When MnFe₃Si₄ [R3] ((0001) biaxial strain, ε_∥ = +1.6%, ε_⊥ = 0) is calculated with PBEsol (remark: doubtful: the smearing may have much effect on the result), the magnetic moment per atom is 0.12 μB per atom. We ran PBEsol on VFe₂Pt₂ [C2/m] (uniaxial [010] strain of +2%, laterally clamped) (remark: doubtful) and found that its magnetic moment per atom is 0.90 μB per atom. When FePt6Ni [P4/mmm] (+2% biaxial strain in the (001) plane, other dimensions held) is calculated with SCAN+rVV10, the magnetic moment per atom is 0.76 μB per atom. We ran PBEsol on Mn₃Fe₃PdNi [Cmcm] and found that its magnetic moment per atom is 2.04 μB per atom. We ran rev-vdW-DF2 on V₂Pt₃S₅Se₅ [P3m1] and found that its magnetic moment per atom is 0.15 μB per atom. We ran HSE06+SOC on Co₂Ga₂Se₅ [P-3m1] (at a pressure of 3 GPa) and found that its magnetic moment per atom is 0.22 μB per atom. We ran LDA on C₂₀H₁₆Br₄FeS₈Se₈ [P-1] (biaxial ε_∥ = -2.4%, (010) plane) and found that its magnetic moment per atom is 0.08 μB per atom. We ran PBEsol+SOC on RuCoSi [P4/nmm] and found that its magnetic moment per atom is 0.16 μB per atom.